First-principles data

When a neutral antimony monovacancy (V_{Sb}) in Sn3Mg4Ba2Sb [P-4m2] (40-atom simulation cell, with respect to the elemental phases) is calculated with r2SCAN, the defect formation enthalpy ΔHf is 1.5 eV.

We ran SevenNet-0 (machine-learned potential) on neutral hydrogen in an interstitial position (H_{i}) in Ag3Au2La3 [P-62m] (24-atom simulation cell, with respect to the elemental phases) and found that its defect formation enthalpy ΔHf is -0.5 eV.

When a neutral zinc monovacancy (V_{Zn}) (site 4 of 4) in Zn8MoTa3 [P3m1] (36-atom simulation cell, with respect to the elemental phases) is calculated with BEEF-vdW (remark: doubtful: it includes the strain energy of another functional's geometry), the defect formation enthalpy ΔHf is 1.3 eV.

We ran PET-OMat-S (machine-learned potential) on a neutral selenium monovacancy (V_{Se}) (site 4 of 5) in a sheet of Sn4TiS5Se5 (30-atom simulation cell, with respect to the elemental phases) and found that its defect formation enthalpy ΔHf is 1.0 eV.

When neutral hydrogen in an interstitial position (H_{i}) in ordered K1.5Na0.5ZnSn [Pm] (32-atom simulation cell, with respect to the elemental phases) is calculated with r2SCAN+rVV10 (remark: doubtful: it includes the strain energy of another functional's geometry), the defect formation enthalpy ΔHf is 0.4 eV.

We ran TM on a neutral phosphorus monovacancy (V_{P}) (site 1 of 2) in P2S7 [P-1] (phosphorus-rich, 36 atoms/cell) (remark: doubtful: it includes the strain energy of another functional's geometry) and found that its defect formation enthalpy ΔHf is 1.9 eV.

We ran MACE-MPA-0 (machine-learned potential) on a neutral S vacancy (next to 2 Mn and 1 Ti) in a sheet of TiMn2S6 (27-atom cell, from the pure elements) and found that its defect formation enthalpy ΔHf is 1.1 eV.

We ran PBEsol on a neutral arsenic-on-aluminum antisite defect (As_{Al}) (next to 3 As and 1 P) in Al3B2P3As2 [R3m] (70-atom simulation cell, with respect to the elemental phases) and found that its defect formation enthalpy ΔHf is 1.9 eV.

We ran r2SCAN on a neutral Al vacancy in GaAlS3 [Pnma] (40-atom cell, from the pure elements) (remark: doubtful: the cell, or its vacuum, may be too small for this result) and found that its defect formation enthalpy ΔHf is 5.1 eV.

We ran r2SCAN on a neutral Ge vacancy (site 2 of 6) in Sn2Si5CGe6 [P1] (28-atom cell, from the pure elements) and found that its defect formation enthalpy ΔHf is 1.5 eV.

When a neutral nickel-on-iridium antisite defect (Ni_{Ir}) in Al4Ni2CoIr [R-3m] (32-atom simulation cell, with respect to the elemental phases) is calculated with r2SCAN+rVV10, the defect formation enthalpy ΔHf is 0.6 eV.

When neutral interstitial gallium (Ga_{i}) in Ga5In2As5Sb2 [Cm] (42-atom simulation cell, with respect to the elemental phases) is calculated with PBEsol (remark: doubtful), the defect formation enthalpy ΔHf is 1.6 eV.

We ran SevenNet-0 (machine-learned potential) on a neutral nickel-on-cobalt antisite defect (Ni_{Co}) (next to 6 Co, 1 Mo, 2 Ni and 3 Ti) in Ni3Co6MoTi2 [R3m] (36-atom simulation cell, with respect to the elemental phases) and found that its defect formation enthalpy ΔHf is -0.2 eV.

We ran PBEsol on neutral interstitial phosphorus (P_{i}) in ordered In0.4Al0.6P0.8Sb0.2 [Cm] (30-atom simulation cell, with respect to the elemental phases) and found that its defect formation enthalpy ΔHf is 2.4 eV.

When a neutral titanium monovacancy (V_{Ti}) (site 2 of 2) in Ru6Nb2TaTi3 [P-3m1] (36-atom simulation cell, with respect to the elemental phases) is calculated with HSE06 (remark: doubtful: it includes the strain energy of another functional's geometry), the defect formation enthalpy ΔHf is 1.8 eV.

We ran vdW-DF2 on a neutral rubidium monovacancy (V_{Rb}) in SnRbCl3 [R-3] (30-atom simulation cell, with respect to the elemental phases) (remark: doubtful: it includes the strain energy of another functional's geometry) and found that its defect formation enthalpy ΔHf is 4.6 eV.